DFT results

| formula | space group | functional | electron effective mass [m0] |
|---|---|---|---|
| Ca2V(PO4)(P2O7) | P21/c | r2SCAN+U | 47.00 |
| TiZrCrO6 | P42nm, no. 102 | r2SCAN+U | 4.50 |
| NbMnO3F | P21/m, no. 11 | r2SCAN+U | 3.10 |
| ordered Ba0.5Sr0.5Fe2O4 | P-31m, no. 162 | r2SCAN+U | 24.00 |
| PbTi4(PO4)6 | R-3 | r²SCAN | 18.00 |
| LaWN3 | C2/c | r²SCAN | 2.40 |
| K2LiNpS4 | P2/m | r²SCAN | 9.80 |
| NpPb2Cl8 | C2/m, no. 12 | r2SCAN+rVV10 | 11.00 |
| TiCu2F8 | C2/m, no. 12 | r²SCAN | 14.00 |
| CoAgS2 | R-3m, no. 166 | r²SCAN | 0.45 |
| BaZrAs2O8 | P-3, no. 147 | r²SCAN | 1.80 |
| Sr2NiTiO6 | Fm-3m | r2SCAN+U | 0.42 |